Calculated properties

Within DFT (PBE), AsGaInP (Pmm2) (+1.5% biaxial strain in the (001) plane, other dimensions held) is found to have a mean distance to the nearest neighbour of 2.512 Å, a shortest distance from In to its first shell of neighbours of 2.595 Å and a longest distance from In to its first shell of neighbours of 2.657 Å. Within DFT (PBE), Ba₂O₆PbZr (P4/mmm) (+1% biaxial strain in the (110) plane, other dimensions held) is found to have a mean distance to the nearest neighbour of 2.302 Å, a shortest distance from O to its first shell of neighbours of 2.086 Å and a longest distance from O to its first shell of neighbours of 2.207 Å. A free-standing 2D crystal of PtSe₂ (-0.75% biaxial strain in its plane) was studied in DFT (PBEsol), where its mean distance to the nearest neighbour equals 2.492 Å, its height between the outermost atoms equals 2.626 Å, its shortest distance from Pt to its first shell of neighbours equals 2.492 Å and its longest distance from Pt to its first shell of neighbours equals 2.492 Å. Within DFT (PBEsol), AlIMgSe₂ (P2/m) (+5.4% shear strain between [001] and [010]) is found to have a mean distance to the nearest neighbour of 2.559 Å, a shortest distance from Al to its first shell of neighbours of 2.420 Å and a longest distance from Al to its first shell of neighbours of 2.530 Å. CdI2-type HfS₂ (-3.6% biaxial strain in the (0001) plane, other dimensions held) was studied in PBE+D3(BJ), where its mean distance to the nearest neighbour equals 2.507 Å, its shortest distance from Hf to its first shell of neighbours equals 2.507 Å and its longest distance from Hf to its first shell of neighbours equals 2.507 Å. Within DFT (PBE), InO₄ScZn (R3m) (+4.5% shear strain between [0001] and [1-100]) is found to have a mean distance to the nearest neighbour of 2.053 Å, a shortest distance from O to its first shell of neighbours of 1.985 Å and a longest distance from O to its first shell of neighbours of 2.270 Å. Ag6ZnSn (Pmm2) (+2.4% biaxial strain in the (100) plane, other dimensions held) was studied in DFT (PBEsol), where its mean distance to the nearest neighbour equals 2.883 Å, its shortest distance from Ag to its first shell of neighbours equals 2.855 Å and its longest distance from Ag to its first shell of neighbours equals 3.113 Å. FeGa (Pm3̄m) (on the lattice of RuGa) was studied in DFT (PBEsol), where its mean distance to the nearest neighbour equals 2.590 Å and its mean distance from the Fe site to its 8 nearest neighbours equals 2.590 Å. As₂CaMg₂ (P3̄m1) (+1.6% biaxial strain in the (0001) plane, other dimensions held) was studied in DFT (PBEsol), where its mean distance to the nearest neighbour equals 2.756 Å, its shortest distance from As to its first shell of neighbours equals 2.675 Å and its longest distance from As to its first shell of neighbours equals 3.083 Å. Within DFT-LDA, beta-Li₃N (+2.25% biaxial strain in the (10-10) plane, other dimensions held) is found to have a mean distance to the nearest neighbour of 2.033 Å, a shortest distance from Li to its first shell of neighbours of 2.003 Å and a longest distance from Li to its first shell of neighbours of 2.317 Å. Within DFT (PBEsol), Al₂C₄Nb₃Ti₃ (P3m1) (+2% uniaxial strain along [11-20], other dimensions held) is found to have a mean distance to the nearest neighbour of 2.254 Å, a shortest distance from C to its first shell of neighbours of 2.067 Å and a longest distance from C to its first shell of neighbours of 2.218 Å. Within DFT (PBEsol), Si₄TaTi₂Zr (Cmmm) (-2.25% biaxial strain in the (001) plane, other dimensions held) is found to have a mean distance to the nearest neighbour of 2.590 Å, a shortest distance from Ta to its first shell of neighbours of 2.562 Å and a longest distance from Ta to its first shell of neighbours of 2.826 Å.